DFT results

We ran DFT-LDA on thortveitite-type indium disilicate and found that its shortest interatomic distance is 1.612 Å. We ran r2SCAN meta-GGA on Nb2Cd3P4 [P-43m] and found that its E_form is -0.09 eV per atom. When Si2CGe [I-42d] is calculated with MACE-MPA-0 (machine-learned potential), the volume per atom is 15.1 Å3/atom. We ran r2SCAN+rVV10 on TaW2Mo [C2/c] (remark: doubtful: it includes the strain energy of another functional's geometry) and found that its E_form is -0.07 eV per atom. We ran DFT-LDA on a freestanding sheet of CdMnCl4 [P2/m] (2-layer stack) and found that its net spin moment is 0.83 μB per atom. When the (11-20) RuIr surface [P-6m2] (slab thickness = 6.8 Å) is calculated with DFT (PBE), the density of states within about 0.2 eV of the Fermi energy is 1.411 states/eV per atom. We ran HSE06@PBE on Zn4SeS3 [P-43m] and found that its calculated VBM–CBM gap is 3.03 eV. We ran DFT (PBE) on a neutral Sn vacancy in rock-salt SnTe [Fm-3m] (32-atom cell, Te-rich) (remark: doubtful: it includes the strain energy of another functional's geometry) and found that its E_form is 0.01 eV. We ran DFT (PBE) on Rb2MgZnH6 [Fm-3m] (remark: doubtful: it includes the strain energy of another functional's geometry) and found that its ΔE_mix vs. Pm-3m RbMgH3 and Pm-3m RbZnH3 is 9.788 meV per atom. We ran PET-MAD-S 1.6+D3(BJ) (machine-learned potential) on Ga2Se2S [P1] and found that its bulk elastic modulus is 40 GPa. When the neutral zirconium vacancy (6-fold site) in eta-Zr4Ru2N (28-atom cell, μ_i = μ_i(pure element)) is calculated with MACE-MPA-0 (machine-learned potential), the E_form is 3.61 eV. We ran DFT (PBE) on Ga4AlP3Sb2 [Cm] and found that its E_form is -0.30 eV per atom.